{"formula": "Hf4AgIn3", "sg": "I4/mmm, No. 139", "case": "+3% biaxial strain in the (100) plane", "xc": "DFT-r2SCAN", "lattice constant c [angstrom]": 18.07, "calculated density [g/cm³]": 11.39, "mean distance to the closest neighbouring atom [angstrom]": 3.063, "minimum first-shell distance around Hf [angstrom]": 3.057, "maximum distance from Hf to its first-shell neighbors [angstrom]": 3.205, "out-of-plane strain normal to (100) [%]": -3.315}
{"formula": "HfH2S2", "sg": "C2/m, No. 12", "xc": "r2SCAN+D3(BJ)", "remark": "doubtful", "lattice constant c [angstrom]": 8.323}